compound  symmetry  system  method  volume [Å³ per atom]
ordered Hf₀.₅Ti₀.₅SeTe  Pm  +1.5% biaxial strain parallel to (100)  HSE06+D3(BJ)  24.7